crystal & space group & system & theory & remark & result \\
\hline
Mg₅AgAuZn₅ & Pm, #6 & -0.5% equibiaxial strain in (010) & PBEsol & doubtful: the average over energy may be far from the value at the Fermi level itself, and can even change the other way & density of states within about 0.4 eV of the Fermi level 0.330 states/eV per atom \\
Ba2CeRuO6 & Fm-3m & - & SevenNet-0 (machine-learned potential) & - & bulk modulus 127 GPa \\
ZrPCl & P4̄m2, #115 & 1 GPa & GW (G₀W₀@PBE) & - & calculated smallest direct gap 1.362 eV \\
La4SbP3 & Pm-3m & - & PET-MAD-S 1.6 (machine-learned potential) & - & shear modulus (Hill average) 42.77 GPa; Young's modulus (Hill average) 103.3 GPa; elastic constant C11 150.0 GPa; elastic constant C12 13.15 GPa; elastic constant C44 30.92 GPa; Poisson's ratio (Hill average) 0.207 \\